DFT results

According to r2SCAN, YNd2Rb3O6 (C2/m) (remark: 4f levels left out) has a theoretical band gap of 3.92 eV.

At the HSE06 level, thallium bismuth ditelluride (R-3m) shows a theoretical band gap of 0.67 eV.

According to HSE06, SnLaSe (I4/mmm) has a theoretical band gap of 0.00 eV.

At the HSE06 level, MoCrBiNaO8 (I-4) shows a theoretical band gap of 3.00 eV.